DFT results

HfAl₂O₅ in the amorphous state, reaction Al-O + H2 → Al-H + H-O of one molecule with one Al-O bond, breaking one 1.66 Å bond, chosen for its low saddle-point energy, between an attacked Al with 4 O ligands and a leaving O linking 2 Al at an angle of 139°
functional: r2SCAN on r2SCAN+rVV10 geometries
remark: barely checked against measurements; a learned potential made the glass; other bonds change too; probably about 0.2 eV too low, to judge by coupled cluster on molecules; the search is unsure in glasses with a metal; the attacked bond doesn't fully break
energy of the activated complex relative to the free gas and the bare glass: 1.41 eV
activation energy relative to the molecule's lowest-energy state next to the bond: 0.76 eV

amorphous sp²-BN, reaction B-N + H2S → B-SH + H-N of one molecule with one B-N bond, lowest of all such bonds tested
functional: r2SCAN+rVV10
remark: barely checked against measurements; the glass is a bond-switching model; probably about 0.2 eV too low, to judge by coupled cluster on molecules
energy of the activated complex relative to the free gas and the bare glass: 0.11 eV

amorphous SiO₂ containing one OH for every six silicon atoms (simulated as Si₃₆O₇₅H₆), reaction Si-OH + H2S → Si-SH + H2O of one molecule with one Si-OH bond, 3 typical bonds, averaged
functional: rev-vdW-DF2 on r2SCAN+rVV10 geometries
remark: barely checked against measurements; the glass is a bond-switching model; probably about 0.2 eV too low, to judge by coupled cluster on molecules; at some sites a higher saddle may lie on the way
energy of the activated complex relative to the free gas and the bare glass: 1.35 eV
activation energy relative to the molecule's lowest-energy state next to the bond: 1.70 eV

amorphous InGaZnO4, reaction Zn-O + NH3 → Zn-NH2 + H-O of one molecule with one Zn-O bond, at one 1.97 Å bond picked as typical, with the attacked Zn bonded to 5 O, and the leaving O to 1 Ga, 1 Zn and 1 In at angles of 99° and 126° to the bond
functional: PBE0-D3(BJ) on r2SCAN+rVV10 geometries
remark: barely checked against measurements; a learned potential made the glass; other bonds change too; probably about 0.2 eV too low, to judge by coupled cluster on molecules; the search is unsure in glasses with a metal; the attacked bond doesn't fully break
energy of the activated complex relative to the free gas and the bare glass: 1.91 eV

a-SiC:H with 42 at.% H (modeled as Si₄₀C₄₄H₆₀), reaction Si-C + HBr → Si-Br + H-C of one molecule with one Si-C bond, 3 typical bonds, averaged
functional: r2SCAN on r2SCAN+rVV10 geometries
remark: barely checked against measurements; the glass is a bond-switching model; probably about 0.2 eV too low, to judge by coupled cluster on molecules; many such bonds gave no path; at some sites a higher saddle may lie on the way
energy of the activated complex relative to the free gas and the bare glass: 2.90 eV
activation energy relative to the molecule's lowest-energy state next to the bond: 1.05 eV

amorphous hydrogenated silicon-rich nitride (SiN:H) with 13 atomic percent hydrogen (simulation cell Si₅₂N₅₆H₁₆), reaction Si-Si + NH3 → Si-NH2 + H-Si of one molecule with one Si-Si bond, one 2.37 Å bond taken for a low-energy product, attacked Si (3 N and 1 Si neighbours) and leaving Si (3 N and 1 Si neighbours at 98°, 98° and 117° to the bond)
functional: r2SCAN+rVV10
remark: barely checked against measurements; the glass is a bond-switching model; other bonds change too; probably about 0.2 eV too low, to judge by coupled cluster on molecules
energy of the activated complex relative to the free gas and the bare glass: 3.05 eV

GeSe₂ in the amorphous state, reaction Ge-Se + H2O → Ge-OH + H-Se of one molecule with one Ge-Se bond, representative scissile bond of 2.39 Å, attacked Ge center 4-fold coordinated by Se, departing Se 2-fold by Ge with a bond angle of 78°
functional: rev-vdW-DF2 on r2SCAN+rVV10 geometries
remark: barely checked against measurements; a learned potential made the glass; probably about 0.2 eV too low, to judge by coupled cluster on molecules; the highest of 2 saddles
energy of the activated complex relative to the free gas and the bare glass: 1.04 eV
activation energy relative to the molecule's lowest-energy state next to the bond: 1.42 eV

amorphous La2Si2O7, reaction La-O + NH3 → La-NH2 + H-O of one molecule with one La-O bond, lowest found in a search over such bonds
functional: r2SCAN on r2SCAN+rVV10 geometries
remark: barely checked against measurements; a learned potential made the glass; probably about 0.2 eV too low, to judge by coupled cluster on molecules; the search is unsure in glasses with a metal; the attacked bond doesn't fully break
energy of the activated complex relative to the free gas and the bare glass: 0.22 eV

Ta₂O₅ in the amorphous state, reaction Ta-O + CH3OH → Ta-OCH3 + H-O of one molecule with one Ta-O bond, breaking one 1.9 Å bond, chosen for its low saddle-point energy, between an attacked Ta with 6 O ligands and a leaving O linking 2 Ta at an angle of 130°
functional: r2SCAN on r2SCAN+rVV10 geometries
remark: barely checked against measurements; a learned potential made the glass; other bonds change too; probably about 0.2 eV too low, to judge by coupled cluster on molecules; the search is unsure in glasses with a metal; the attacked bond doesn't fully break
energy of the activated complex relative to the free gas and the bare glass: 0.54 eV
activation energy relative to the molecule's lowest-energy state next to the bond: 0.38 eV

TiO₂ in the amorphous state, reaction Ti-O + CH3OH → Ti-OCH3 + H-O of one molecule with one Ti-O bond, for one 1.93 Å Ti–O bond selected for low product energy, attacked Ti coordinated by 5 O, leaving O by 2 Ti, Ti–O–Ti angle 155°
functional: r2SCAN+rVV10
remark: barely checked against measurements; a learned potential made the glass; other bonds change too; probably about 0.2 eV too low, to judge by coupled cluster on molecules; the search is unsure in glasses with a metal; the attacked bond doesn't fully break; includes a lasting rearrangement of the glass
energy of the activated complex relative to the free gas and the bare glass: 1.00 eV

OH/NH-terminated β-Si₃N₄(0001) (6.0 OH/nm², 6.0 NH/nm²), etch step (*N)2(*NH)Si(OH) + HF(g) + NH3(g) → (*N)2SiF(OH)···*NH2 + NH3(g) (HF adding across the Si-N back bond (to *NH), with NH3 as the proton's relay), 1.50 nm² slab model
functional: RPBE//r2SCAN+rVV10
remark: r2SCAN+rVV10 missed its lab check on barriers; a higher saddle may lie on the way; a lower path may exist; the saddle covers only a later part of the step; the surface is metastable, as it has a lower form
ΔETS vs. isolated reactants: 0.82 eV

amorphous SiOC (9 at.% C, no H, modeled as Si₄₂C₁₀O₆₄), reaction Si-C + H2S → Si-SH + H-C of one molecule with one Si-C bond, at one bond of length 1.94 Å chosen for a low saddle-point energy, nearest neighbours 3 O and 1 C for the attacked Si and 4 Si for the leaving C (at 106°, 110° and 114° relative to the bond)
functional: r2SCAN on r2SCAN+rVV10 geometries
remark: barely checked against measurements; the glass is a bond-switching model; probably about 0.2 eV too low, to judge by coupled cluster on molecules
energy of the activated complex relative to the free gas and the bare glass: 2.03 eV
activation energy relative to the molecule's lowest-energy state next to the bond: 2.22 eV

low-k organosilicate glass (SiCOH) with a 1:3 CH3:Si ratio (Si₃₀C₁₀O₅₅H₃₀ supercell), reaction Si-O + H2S → Si-SH + H-O of one molecule with one Si-O bond, breaking one 1.63 Å bond, chosen for its low saddle-point energy, between an attacked Si with 4 O ligands and a leaving O linking 2 Si at an angle of 126°
functional: r2SCAN+rVV10
remark: barely checked against measurements; the glass is a bond-switching model; probably about 0.2 eV too low, to judge by coupled cluster on molecules
energy of the activated complex relative to the free gas and the bare glass: 1.22 eV
activation energy relative to the molecule's lowest-energy state next to the bond: 1.66 eV

crystalline SiO₂ in the α-cristobalite form, (101) face, with 4.9 F atoms/nm², etch step (*O)SiF3 + Cl(g) → *O• + SiClF3(g) (Cl• breaking the last Si-O back bond, from the Si side; once the site has reacted with 2 HF), A = 1.63 nm² per surface cell
functional: r2SCAN+rVV10
remark: this method missed its lab check on barriers; semilocal DFT tends to lower or remove radicals' barriers; without the halogen atom's spin-orbit coupling
ΔETS (relative to the separated reactants): 1.12 eV

GeS₂ in the amorphous state, reaction Ge-S + NH3 → Ge-NH2 + H-S of one molecule with one Ge-S bond, 3 typical bonds, averaged
functional: PBE0-D3(BJ) on r2SCAN+rVV10 geometries
remark: barely checked against measurements; a learned potential made the glass; probably about 0.2 eV too low, to judge by coupled cluster on molecules; at some sites a higher saddle may lie on the way
energy of the activated complex relative to the free gas and the bare glass: 1.07 eV

amorphous ZrSiO4, reaction Si-O + NH3 → Si-NH2 + H-O of one molecule with one Si-O bond, at one 1.67 Å bond picked for a low transition state, with the attacked Si bonded to 4 O, and the leaving O to 1 Si and 2 Zr at angles of 98° and 105° to the bond
functional: r2SCAN+rVV10
remark: barely checked against measurements; a learned potential made the glass; other bonds change too; probably about 0.2 eV too low, to judge by coupled cluster on molecules; the search is unsure in glasses with a metal; a higher saddle may lie on the way
energy of the activated complex relative to the free gas and the bare glass: 0.04 eV